DFT results

Within r2SCAN+rVV10, hexagonal RbYTe2 (space group P63/mmc, no. 194) is found to have a hole effective mass in the ab plane of 0.43 mₑ and an effective mass of holes in the c direction of 31 mₑ.

Within r2SCAN+U, Sr4CoNbO8 (space group Cmmm) is found to have a computed smallest valence-to-conduction band separation at the same k-point of 2.32 eV.

Within r2SCAN+rVV10, Sr2MgAsP (space group Cmc21) is found to have a mean Sr Bader volume of 20.6 Å³, a mean Mg Bader volume of 7.0 Å³, a mean As Bader volume of 48.4 Å³ and a mean P Bader volume of 40.8 Å³.

orthorhombic ZrPd3Au4 (space group Immm, no. 71) was studied in r²SCAN (remark: metallic, and in good metals electrons carry most of the heat), where its bulk modulus divided by modulus of rigidity equals 3.34, its v_l equals 3.93 km/s, its shear wave velocity equals 1.82 km/s, its mean acoustic wave velocity equals 2.05 km/s, its Debye temperature (Θ_D) equals 238 K and its minimum lattice thermal conductivity equals 0.64 W/mK.

monoclinic NaV(HPO4)2 (space group C2/c, no. 15) was studied in r2SCAN+U shifted to the HSE06 gap, where its n (λ = 589 nm, E at 28° to c) equals 1.61, its refractive index at 589 nm in a direction 46° from the a axis equals 1.64 and its refractive index at 589 nm for light polarized along b equals 1.64.

Within r²SCAN, tetragonal Ni4S (space group P-421c, no. 114) is found to have a net magnetization of 0.0 μB/atom.

Ag2HgSiTe4 (space group I-42m) was studied in r2SCAN+rVV10, where its energy separation between the two highest valence bands equals 0.00 eV.

rhombohedral C12H18 (space group R-3, no. 148) was studied in r2SCAN+rVV10, where its conduction-band density-of-states effective mass equals 15 mₑ, its effective density of states for electrons at room temperature equals 1.5e+21 cm^-3, its gap to the next-higher conduction band equals 0.18 eV, its hole effective mass equals 1.6 mₑ, its DOS effective mass m*_DOS (holes) equals 4.7 mₑ and its effective density of states in the valence band at room temperature equals 2.6e+20 cm^-3.

cubic Ac2MgCoO6 (space group Fm-3m, no. 225) was studied in r2SCAN+U, where its heat of formation equals -2.9 eV per atom.

monoclinic Ti5O (space group C2/c, no. 15) was studied in r²SCAN, where its imaginary dielectric function ε_2 (interband only) at 3 eV equals 16 and its imaginary dielectric function ε_2 (interband only) at 5 eV equals 6.2.

Within r²SCAN, Ba3CaNi (space group Pm-3m) is found to have a real relative permittivity (n² − k²) at 633 nm of -7.1 and an ε″(633 nm) of 10.

RbWOBr4 (space group C2/m) was studied in r2SCAN+U+rVV10, where its minimum W–O interatomic distance equals 1.90 Å, its minimum W–Br interatomic distance equals 2.53 Å and its minimum Rb–Br interatomic distance equals 3.39 Å.

Within r²SCAN, monoclinic Zr5Te (space group C2/m, no. 12) is found to have a bare Drude plasma energy of 3.40 eV, a minimum unscreened plasma energy over polarizations of 3.00 eV, a lowest plasmon energy of 17.46 eV, a quasi-static Q_LSPR (−ε_1/ε_2) at 633 nm of 0.16, a solar absorptivity of the opaque material of 40 % and a luminous transmittance T_lum for a 10 nm thin film of 22 %.

Within r²SCAN, monoclinic AuGaSi (space group C2/m, no. 12) is found to have an unscreened plasma frequency of 5.10 eV, a root-mean-square Fermi velocity of 7.85 ×10⁵ m/s, an interconnect figure of merit ρλ of 15.8 ×10⁻¹⁶ Ω m², a lowest Drude plasma frequency of 4.10 eV, a largest principal plasma frequency of 6.05 eV and a ρλ product along the best axis of 12.3 ×10⁻¹⁶ Ω m².

Within r2SCAN+U, tavorite-type NaFe(SO4)F is found to have a net magnetization of 0.0 μB/atom.

Within r2SCAN+rVV10, orthorhombic Na2CaMgSb2 (space group Pmc21, no. 26) is found to have a conduction-band density-of-states effective mass of 0.93 mₑ, an effective density of states for electrons at room temperature of 2.2e+19 cm^-3, a gap to the next-higher conduction band of 0.28 eV, a hole effective mass of 0.41 mₑ, a DOS effective mass m*_DOS (holes) of 0.69 mₑ and an effective density of states in the valence band at room temperature of 1.5e+19 cm^-3.